Computed values

Crystal & Theory & Calculated band gap [eV] & experimental value \\
\hline
defect chalcopyrite zinc selenogallate & HSE06 hybrid DFT & 2.6 & band gap 2.2 eV (defect chalcopyrite, 298 K, approximate) \\